First-principles data

the Cd1 Cs2 Ge1 Te4(100) surface (space group I-42m, no. 121) (9.0 Å thin film) was studied in r2SCAN+D3(BJ), where its valence band maximum below the vacuum level equals 5.32 eV.
Within r²SCAN, a neutral missing Zr atom (v(Zr)) (next to 2 Mg, 4 Sc and 6 Zr) in Mg1 Sc1 Zr2 (space group Pmm2, no. 25) (supercell of 32 atoms) is found to have a mean outward NN displacement Δr around the defect of 0.002 Å and a maximum atomic displacement in the host lattice of 0.118 Å.
Within HSE06, a Ca atom occupying a Sc lattice site (Ca(Sc)) (site 2 of 2) in Al1 In1 N4 Sc2 (space group P4mm, no. 99) (on 1 of 8 sublattice sites) is found to have a calculated max. energy gap near E_F of 1.557 eV and a calculated E_LUMO − E_HOMO of 0.000 eV.
the zirconium(IV) pyrophosphate(001) surface (space group Pnnm, no. 58) (8.2 Å thin film) was studied in r²SCAN, where its average nearest-neighbor distance equals 1.568 Å, its z_max − z_min of the slab's atomic positions equals 7.907 Å and its minimum atomic pair distance r_min equals 1.453 Å.
Within PET-OMat-S (machine-learned potential), In2 Mg1 Sr2 (space group P4/mbm, no. 127) (remark: without LO-TO splitting) is found to have a top zone-centre optical mode of 158 1/cm.
Rb2PBr5 (space group I4mm) was studied in HSE06, where its calculated E_g^dir equals 3.357 eV.
the Cr5 Mo4(110) surface (space group I4/mmm, no. 139) (6.3 Å thin film) was studied in SevenNet-0 (machine-learned potential), where its surface energy γ equals 2.63 J/m^2.
Within PBEsol, a Ru atom occupying an Ag lattice site (Ru(Ag)) in chalcopyrite silver aluminum ditelluride (on 1 of 8 sublattice sites) (remark: doubtful) is found to have a ΔE_sub of 2.67 eV.